First-principles data

[r²SCAN+D4] LiAg2Cd [Fm-3m], (110) surface, 6.9 Å film (remark: doubtful: it includes the strain energy of another functional's geometry): specific surface energy = 0.97 J/m²
[MACE-MPA-0 (machine-learned potential)] Si5Ge2Sn3 [Cm]: incompressibility = 64 GPa
[DFT-PBEsol] GaAl2N3 [P-3m1], (11-20) surface, 5.8 Å film: specific surface energy = 2.71 J/m²
[GFN1-xTB (tight binding)] SnSi4C2Ge3 [Cm], P substituting for Ge (site 3 of 3), 1 in 9: density of states within about 0.4 eV of the Fermi energy = 0.127 states/eV per atom